First-principles data

Formula & Symmetry & Method & Refractive index at long wavelengths & Electronic permittivity & Refractive index at 589 nm & Birefringence at long wavelengths & Birefringence at 589 nm & Onset of direct absorption at 1 per μm [eV] \\
\hline
SrIn$_2$Se$_4$ & Cccm, orthorhombic & r2SCAN+rVV10 shifted to the HSE06 gap & 2.51 & 6.28 & 2.71 & 0.228 & 0.285 & 2.79 \\